First-principles data

formula; system; functional; remark; result
In(CH₂N₅)(CH₃N₅)(OH)(H₂O)₃⁺ (aq); "octahedral, singlet, ligand bound by 2 ring N, protonated at ring N; ligand, in any protonation state: 5-aminotetrazolate"; ωB97M-V/SMD//B3LYP-D4 with no outer waters; -; "HOMO level -9.571 eV; E_LUMO (possibly a diffuse state) 0.276 eV; continuum solvation energy -384.2 kJ mol⁻¹; dipole moment relative to the centre of mass 15.87 D"
Pt_Rh in Rh(100) (site depth 1.8 Å); -; r²SCAN+rVV10 on rescaled rev-vdW-DF2 geometries; the same calculation in rev-vdW-DF2 missed its lab check on pure metals; "E_f(Pt_Rh) with respect to solid Pt and Rh 0.00 eV; segregation energy ΔE_seg referenced to a like site 3.7 Å beneath the surface (negative values favour this site) 0.08 eV"
vapor-phase elimination of atomic H from HfHCl₃ to give HfCl₃; -; B2GP-PLYP-D3(BJ)//ωB97X-D3(BJ); not checked against measurements; D_0 3.19 eV
a 2-atom Pt cluster on Mo(110); unreacted with the surface; RPBE; the same calculation in r2SCAN+rVV10 missed its lab check; energy of the heaped or upright form less the flat-lying form 3.08 eV